| Formula | Case | Functional | Remark | Result |
|---|---|---|---|---|
| gaseous GeCp2 | name: bis(cyclopentadienyl)germanium | ωB97M-V//ωB97X-D3(BJ) | - | C 2p share of the orbital emptied by vertical ionization 98 %; root-mean-square radius of the orbital emptied by vertical ionization 2.7 Å |
| bare (0001) face of ruthenium | reaction C2H5O* + H2 → EtOH + H* at a full inhibitor layer of ethanol (bound by EtOH → C2H5O* + ½ H2; 5.7 per nm²), 1.57 nm² cell, gas at 10 Pa | transition-state theory on optB88-vdW//r2SCAN+rVV10 | r2SCAN+rVV10 missed its lab check on layers' densities and losses; a barrierless path may exist; a higher saddle may lie on the way; includes a rearrangement of the surface; the adsorbed molecule has a nearly broken bond | Arrhenius activation energy of the reaction from the adsorbed state (250 °C) 0.23 eV; log10 of the rate constant of the reaction from the adsorbed state in s⁻¹ (250 °C) 10.3 |
| InGaZnO₄ (amorphous, quench rate = 270 K/ps) | O atom (bonded to 1 In, 1 Ga and 1 Zn at 1.85 to 2.03 Å), defect-free, quenched sample 1 | HSE06 on r2SCAN geometries | such values missed their lab check; a learned potential made the glass | quadrupole coupling C_Q of ¹⁷O 4.44 MHz |
| amorphous Si3N4 with 4.3 NH2 and 4.3 NH per nm² | reaction CoCp(CO)2 → Co(C5H5)(CO)* + CO (CoCp(CO)2 = dicarbonyl(cyclopentadienyl)cobalt), 1.16 nm² cell, gas at 10 Pa | transition-state theory on optB88-vdW//r2SCAN+rVV10 | r2SCAN+rVV10 missed its lab check on sticking probabilities; a spin crossing wasn't calculated; its edge-sharing tetrahedra may be unusually reactive; its electronic state is in doubt; one patch of a glass that a learned potential made; the slab has a lower form; with estimated vibrations | log10 of the net rate per site in s⁻¹, ignoring competing reactions (150 °C) -10.5; log10 of the net rate per site in s⁻¹, ignoring competing reactions (250 °C) -8.8; log10 of the net rate per site in s⁻¹, ignoring competing reactions (350 °C) -7.7; log10 of the net rate per site in s⁻¹, ignoring competing reactions (450 °C) -6.9 |
| gaseous Mo(CO)5(OH2) | name: aquapentacarbonylmolybdenum | ωB97X-D3(BJ) | - | zero-point energy 1.804 eV |
| reaction of SiF₃–OSi(OH)₃ (model compound for SiO₂) with H₃PO₄ and the H₃O⁺ ion that cleaves the Si–O linkage in water | 3 further explicit waters, etchant at 1 mol/L, its parts already together, a second alternative to the lowest path found, associative path | ωB97M-V/C-PCM//B3LYP-D4 | this method missed its lab check | Gibbs energy barrier at 25 °C (largest rise from the reactants or any minimum reached first) 62.3 kJ/mol |
| random zinc-blende Ga0.5In0.5Sb alloy | - | r2SCAN meta-GGA | - | mean Bader charge of In 0.52 e; mean Bader charge of Ga 0.39 e; mean Bader charge of Sb -0.46 e |
| baddeleyite-type HfO₂ | Au_Hf, net spin 1 μB at charge 0 and 0 μB at charge -1 | HISS | one charge is never the lowest (negative U); the host also self-traps holes; from an extrapolated curve; such barriers missed their lab check, and real ones can be far lower | classical capture barrier from the configuration-coordinate curves (hole capture at charge -1) 0.01 eV |